Simulation summary

Calculations on monoclinic HfO2 [P2_1/c] (baddeleyite structure, axes a < b < c, β = 100°, in uniaxial strain normal to (001), lateral lattice held) with HSE06 on r2SCAN geometries (remark: on a coarse k-mesh that may miss the band edges) yield a band gap (at r2SCAN's highest stress) of 5.97 eV.
With RPBE on r2SCAN+rVV10 geometries, we obtain for FE ZrO2(111) (Pca2_1) between (111)-oriented tungsten plates with no voltage across them (6 cation planes thick, bcc W strained to fit the film, abrupt single-domain model, polarization counted from cubic fluorite) (remark: not checked against measurements; the electrode is strained by up to 7.2%) an out-of-plane electric field in the film (negative if it opposes the polarization) of 1.1 MV/cm.
Calculations on Mg(i) in tetragonal Al2SbAs [P-4m2] (an ordered alloy) with hybrid DFT (HSE06) yield a distance from the Mg atom to its nearest neighbour, Al (charge +2) of 2.80 Å, a distance from the Mg atom to its nearest neighbour, Al (charge +1) of 2.82 Å and a distance from the Mg atom to its nearest neighbour, Al (charge 0) of 2.84 Å.
With LAK + Landauer transport, we obtain for carbon interstitial in the asymmetric 61.9° (1 -5 5)/(-7 -1 1) coincidence boundary (Σ17) of bcc molybdenum (site ranked 1 of 64 from the most stable by a learned potential, 0.71 solute atoms per nm²) (remark: the same calculation in r2SCAN missed its lab check on pure metals' clean boundaries) a specific resistance added to the clean boundary's of 0.061 fΩ m², a specific resistance of 1.09 fΩ m², a mean electron reflection probability (incident from the (1 -5 5) grain) of 54.5 %, a mean electron reflection probability (incident from the (-7 -1 1) grain) of 57.1 % and a Landauer conductance per area of 0.5141 ×10¹⁵ S/m².
Calculations on the reaction AsH3(g) → AsH2* + H* (dissociative adsorption) at the two atoms of one dimer (bare As and bare As) on bare GaAs(001)-β2(2×4) (the dimer is a top one, 2.55 nm² cell) with transition-state theory on rev-vdW-DF2//r2SCAN+rVV10 (remark: r2SCAN+rVV10 missed its lab check on barriers; a higher saddle may lie on the way) yield a log10 of the rate of crossing the barrier in s⁻¹ (from the gas at 1 Torr, per free site, 400 °C) of -7.8, a log10 of the rate of crossing the barrier in s⁻¹ (from the gas at 1 Torr, per free site, 550 °C) of -5.6 and a log10 of the rate of crossing the barrier in s⁻¹ (from the gas at 1 Torr, per free site, 700 °C) of -4.1.
Calculations on the dissociation of adsorbed AlH2 into adsorbed AlH and H on the Al/Sc-terminated Al3Sc(111) surface with optB88-vdW//rev-vdW-DF2 (remark: this method puts whole depositions too far uphill) yield a reaction energy (each species adsorbed separately) of -0.06 eV.
With r2SCAN+rVV10, we obtain for F2 adsorbed on θ-TaN(0001) whose next N layer is fully replaced by NH (coverage 1.12 per nm², reacted: split into 2 × F (on Ta), 1 F-F bond opened) (remark: not checked against measurements; an idealized termination) a reactive adsorption energy from the gas (negative if exothermic) of -7.49 eV.
Calculations on the reaction O-H* + Ru(EtCp)(dmpd) → O-Ru(dmpd)* + EtCpH (Ru(EtCp)(dmpd) = (2,4-dimethylpentadienyl)(ethylcyclopentadienyl)ruthenium) on a-Al2O3 (7.2 OH/nm²) (1.11 nm² cell, gas at 10 Pa) with transition-state theory on optB88-vdW//r2SCAN+rVV10 (remark: r2SCAN+rVV10 missed its lab check on sticking probabilities; crowded by its periodic images; one patch of a glass that a learned potential made; the slab has a lower form; with estimated vibrations) yield a log10 of the rate constant of the reaction from the adsorbed state in s⁻¹ (250 °C) of -3.3.